crystal & space group & case & functional & remark & result \\
\hline
HfZrPtS6 & P3m1 & neutral S vacancy (site 6 of 6), 36-atom cell & r2SCAN+rVV10 & doubtful: the moment doesn't fit the electron count, so bands are partly filled on this k-mesh & net spin magnetisation per cell 1.865 Bohr magnetons; max. atomic spin moment m$_s$ 0.235 Bohr magnetons \\
rhombohedral FeTi$_2$V$_3$ & No. 166 & Mn-for-Ti substitution ($\mathrm{Mn_{Ti}}$), 1 in 8 & r2SCAN & doubtful & net spin magnetisation per cell 0.920 Bohr magnetons \\
tetragonal ordered Cd$_{0.25}$Zn$_{0.75}$Se & No. 115 & Sb-for-Se substitution ($\mathrm{Sb_{Se}}$) (next to 4 Zn), 1 in 16 & LDA & doubtful: the k-mesh, or the interpolation on it, may be too coarse & net spin magnetisation per cell 0.211 Bohr magnetons; max. atomic spin moment m$_s$ 0.090 Bohr magnetons \\
monoclinic CaLiMgN$_3$Si & No. 12 & S-for-N substitution ($\mathrm{S_{N}}$) (4-fold site), 1 in 12 & r2SCAN & - & net spin magnetisation per cell 1 Bohr magnetons; max. atomic spin moment m$_s$ 0.070 Bohr magnetons \\
tetragonal Cu$_2$O$_8$Sr$_5$ & No. 139 & neutral Sr monovacancy ($\mathrm{V_{Sr}}$) (site 2 of 2), 45-atom cell & r2SCAN+D4 & - & net spin magnetisation per cell 1.996 Bohr magnetons; max. atomic spin moment m$_s$ 0.232 Bohr magnetons \\
triclinic Ba$_2$Cl$_2$NiO$_{10}$Te$_4$ & No. 2 & N-for-O substitution ($\mathrm{N_{O}}$) (site 5 of 5), 1 in 20 & r2SCAN & - & net spin magnetisation per cell 3 Bohr magnetons; max. atomic spin moment m$_s$ 1.631 Bohr magnetons \\
elpasolite CuF$_6$NaRb$_2$ & - & Zn-for-Cu substitution ($\mathrm{Zn_{Cu}}$), 1 in 4 & r2SCAN & doubtful: two programs disagree under PBEsol & net spin magnetisation per cell 7 Bohr magnetons \\
M-O$_4$TaY & - & Sr-for-Y substitution ($\mathrm{Sr_{Y}}$), 1 in 4 & WC & - & net spin magnetisation per cell 0.906 Bohr magnetons; max. atomic spin moment m$_s$ 0.114 Bohr magnetons \\
wurtzite CdTe & - & vanadium-for-Cd substitution, 1 in 18 & RS-DDH & - & net spin magnetisation per cell 3 Bohr magnetons; max. atomic spin moment m$_s$ 2.590 Bohr magnetons \\
cubic Ba$_2$CdO$_6$Po & No. 225 & N-for-O substitution ($\mathrm{N_{O}}$), 1 in 24 & r2SCAN+rVV10 & - & net spin magnetisation per cell 1.074 Bohr magnetons; max. atomic spin moment m$_s$ 0.789 Bohr magnetons \\
orthorhombic ordered Mg$_{0.625}$Zn$_{0.375}$O & No. 22 & neutral Mg monovacancy ($\mathrm{V_{Mg}}$) (site 1 of 3), 32-atom cell & LAK & doubtful: the moment doesn't fit the electron count, so bands are partly filled on this k-mesh & net spin magnetisation per cell 1.035 Bohr magnetons; max. atomic spin moment m$_s$ 0.116 Bohr magnetons \\
monoclinic Bi$_2$O$_{10}$Se$_3$ & No. 15 & P-for-Se substitution ($\mathrm{P_{Se}}$) (3-fold site), 1 in 6 & r2SCAN+D3(BJ)-ATM & - & net spin magnetisation per cell 1 Bohr magnetons; max. atomic spin moment m$_s$ 0.191 Bohr magnetons \\